Simulation summary

formula; symmetry; method; atomic volume [Å³ per atom]
W2Ir7Tl; I4/mmm; r2SCAN; 16
LiBa15GdNi15O32; P1; r2SCAN+U; 16